Simulation summary

## gaseous Zn2(C9H18NO)2(Et)2 (C9H18NO has SMILES CC1(C)CCCC(C)(C)N1[O-]), from the crystal with space group C2/c, 2 formula units per primitive cell
rev-vdW-DF2 results
molecular dipole moment: 0.00 D
mean Zn–O bond distance: 1.976 Å
mean Zn–C bond distance: 1.950 Å

## gaseous Ir(acac)(C2H4), name: (acetylacetonato)(ethylene)iridium
ωB97M-V without VV10//ωB97X-D3(BJ) results
molecular dipole moment: 2.63 D